First-principles data

formula; space group; case; method; remark; valence band maximum below the vacuum level [eV]
(0 0 1)-oriented β-Cu2BaS2 surface; -; terminated by a half layer of Ba over S, from the bulk band edges; r2SCAN meta-GGA; The ionisation energy lies outside the usual range, so it may be wrong; 1.11
(1 1 0)-oriented weberite-type NbGd3O7 surface; C222_1, no. 20; terminated by O over 2 O, from the bulk band edges; HSE06 hybrid DFT; -; 6.90